1. initially unpassivated iridium (111) surface with nitrogen adsorbed to an areal density of 3.9 atoms/nm², 0.76 nm² surface cell: r2SCAN+rVV10 (remark: from a provisional projection) mean ICOHP of the intact back bonds to Ir before the modification (surface Ir bonded to 1 N of the added atoms) -1.53 eV, mean ICOHP of the intact back bonds to Ir after the modification (surface Ir bonded to 1 N of the added atoms) -1.32 eV